Simulation summary

Within r²SCAN+rVV10, Ir(100) slab, initially bare, with H surface coverage of 13.6 atoms per square nanometre (A = 1.18 nm² per surface cell) is found to have a mean Bader charge (added H bonded to 2 Ir) of -0.14 e and a mean H-Ir bond length (added H bonded to 2 Ir) of 1.786 Å.

Within transition-state theory on r²SCAN+rVV10, (1-ethyl-1,4-cyclohexadiene)(ethylbenzene)ruthenium adsorbed on a full inhibitor layer of trimethoxy(propyl)silane (bound by Si(nPr)(OMe)3 → SiC5H13O2* + CH3O*; 1.7 per nm²) on clean (100)-oriented TiN surface (slab cell with a surface area of 1.78 nm²) (remark: not checked against measurements; its electronic state is in doubt; with estimated vibrations) is found to have a log10 of the rate constant of molecular desorption in s⁻¹ (150 °C) of 12.2.

The reaction Si2H6(g) → Si2H5* + H* (dissociative adsorption) at the two atoms of one dimer (bare Ge and bare Ge) on Si0.5Ge0.5 (001) 2x1, clean, fully strained to Si, in-plane strain −2.0% (lateral cell area of 2.36 nm²) was studied in r²SCAN+rVV10 (remark: not checked against measurements; one random arrangement of the alloy), where its adsorption energy before reaction (negative if bound) equals -0.64 eV and its reaction energy (from the separated reactants to the product) equals -1.89 eV.

thermal ALD of CoSi on Co/Si-terminated CoSi(100) from Co(Me-amd)2, then Si2Cl6, then H2 (doses: 10 Pa for 2 s then 100 Pa for 10 s then 100 Pa for 10 s, with 5 s purges, Me-amd: N,N'-dimethylacetamidinate) was studied in a mean-field microkinetic model on r²SCAN+rVV10//rev-vdW-DF2 (worse than guessing on published processes) (remark: this model missed its lab check; growth from the precursor alone may be false; the precursor already loosens a ligand as it lands; the model has no sink for the precursor's carbon, so any that stays limits growth; the precursor may be bound too weakly, as this method favours another spin; the slab's lower magnetic state isn't used; unlimited, CVD-like growth from an endless supply of gas, off the film's composition, with solid C favoured), where its net Co growth per cycle (300 °C) equals 310 atoms/nm², its net Si growth per cycle (300 °C) equals 2.0 atoms/nm², its net Co growth per cycle (400 °C) equals 5100 atoms/nm² and its net Si growth per cycle (400 °C) equals 6.9 atoms/nm².